{"compound": "Ir migration along the hcp Ru (10-11)[1-210] symmetric tilt GB", "method": "GGA-PBEsol", "remark": "the same calculation in r2SCAN missed its lab check", "migration barrier of the Ir_Ru–V_Ru complex in the [1-210] direction [eV]": 2.01, "migration barrier of the Ir_Ru–V_Ru complex in the [10-1-2] direction [eV]": 2.80}